Formula, Symmetry, Case, Theory, Remark, Result
adsorbed PF3 on Ru(0001) with preadsorbed CO at 5.7 per nm², -, 1.59 nm² cell, rev-vdW-DF2, this method missed its lab check on clean surfaces; the clean surface's cell may differ in width, "E_ads − E_ads(clean surface), positive if weaker 0.11 eV"
Aurivillius-phase SrBi2Ta2O9, Cmc21, Hf on Bi's site, r²SCAN with HSE06 band edges + a hydrogenic model with r²SCAN's band mass, "spin-orbit coupling matters here, and is left out; less sure for a partly filled d or f shell; the host's gap is unsure; this method missed its lab check", charge-state transition level (0/+1) referenced to the VBM 3.77 eV; charge-state transition level (0/+1) under the CBM 0.00 eV
surface reaction CHCCHCHCCH* + O* ⟶ CHCCHCHCC* + OH* on the Mo(111) slab, -, -, rev-vdW-DF2, this method missed its lab check, transition-state energy relative to the separately adsorbed reactants 1.26 eV
the Al vacancy on Al-terminated D022 Al3Hf(112), -, top atoms shifted to the lowest form found in the cut's own cell, r²SCAN, this method missed its lab check on pure metals' adatoms; its lowest form is Hf vacancy plus Hf on Al's site, "E_m (∥ [11-1]) 1.94 eV; total activation energy of diffusion (E_form + E_mig) in the [11-1] direction, stoichiometric crystal at 300 °C 2.99 eV; hopping barrier along [11-1] measured from the deepest metastable state on the hop path 1.61 eV; activation energy for migration across [11-1] 0.85 eV; total activation energy of diffusion (E_form + E_mig), direction perpendicular to [11-1], stoichiometric crystal at 300 °C 1.90 eV; hopping barrier across [11-1] measured from the deepest metastable state on the hop path 0.52 eV"
amorphous InGaZnO4 (a-InGaZnO4), -, "O atom (bonded to 1 In, 1 Ga and 2 Zn; 3.96 Å from the defect) at an O vacancy holding one H (charge +1; as H on metal; the missing O was bonded to 1 In, 1 Ga and 2 Zn; nearest metals Zn at 2.1 Å, Ga at 2.1 Å, In at 2.1 Å, Zn at 2.3 Å and Zn at 3.3 Å)", HSE06 on r²SCAN geometries, such values missed their lab check; a learned potential made the glass, ¹⁷O QCC (C_Q) -2.57 MHz
m-Nb12O29, -, -, optB88-vdW//rev-vdW-DF2, not checked against measurements; has imaginary modes; open d shells are described poorly without a U, formation energy from the elements -2.9 eV atom⁻¹
TiO2 in the α-PbO2 structure with 2 Ti replaced by Te in a cell of 8 formula units, -, "one quasi-random cell, stress-free, space group Pc", r²SCAN+rVV10, not checked against measurements; the α-PbO2-type cell's phonons weren't tested, smallest unit cell dimension 4.771 Å; intermediate unit-cell length 4.973 Å; longest cell parameter 5.626 Å; V_f.u. 33.34 Å³; maximum deviation of the atoms from their ideal crystallographic positions 0.45 Å
a Ge dangling bond (backed by three Ge) near the interface of GeO2 on Ge(001), -, "0.9 Å into the Ge from interface 1, total charge 0, reaction: Ge• + H2 → Ge-H + H", r²SCAN+rVV10, one path at one site in one model; the end is hardly a minimum; not checked against measurements, E_FS relative to neutral DB + H2(g) 1.44 eV
fluorinated (110) face of rutile-phase SnO2 carrying 9.3 fluorine atoms per square nanometer, -, "ligand transfer F* + SiCl4 → Cl* + SiFCl3, which hands Cl to a top Sn atom (originally bonded to 5 O and 1 F), 1.29 nm² cell", HSE06-D3(BJ)//r²SCAN+rVV10, not checked against measurements; sensitive to the slab's thickness, "adsorption energy of the unreacted molecule (negative = exothermic) -0.53 eV; energy change of reaction, separated reactants to products after desorption -0.81 eV; ΔE_rxn (separated reactants → adsorbed products, before desorption) -1.30 eV; E_des of the gaseous product 0.49 eV"
"C11b MoSi2(100) with a flat, clean surface", -, primitive surface cell, r²SCAN, not checked against measurements, fraction of electron reflection that is interband 0.01
bare Rh(111) surface, -, "surface Rh atom (bonded to 9 Rh, and to C of the adsorbate; 0.1 Å above the adsorbate-free surface's top heavy atom; one of 5 alike) beside the adsorbed product of the step Ru(dmbd)(CO)3 → Ru(dmbd)(CO)2* + CO* (dmbd = 2,3-dimethylbutadiene), coverage 1.01 per nm²", r²SCAN ΔSCF on r²SCAN+rVV10 geometries, "its lab check passed, but had no case like this; the product may have lower forms", "E_B(Rh 3d5/2) (E_F = 0, calibrated to one experimental line) 306.92 eV; Rh 3d5/2 chemical shift referenced to the substrate's own Rh 3d5/2 line -0.30 eV; initial-state term of ΔE_B(Rh 3d5/2) relative to the substrate line -0.44 eV; final-state term of ΔE_B(Rh 3d5/2) relative to the substrate peak 0.14 eV"
HF-aided breaking of the Si-F bond of Si(OH)2F-F by H2O under aqueous conditions, -, "3 further explicit waters, etchant at 1 mol/L, associative path", PBE0-D3(BJ)/SMD//B3LYP-D4, this method missed its lab check, "free energy of activation ΔG_act (25 °C, max. rise from reactants or any prior minimum) 57.2 kJ/mol; log10 of the per-bond transition state theory rate in s⁻¹ at 25 °C in 1 M etchant 2.8"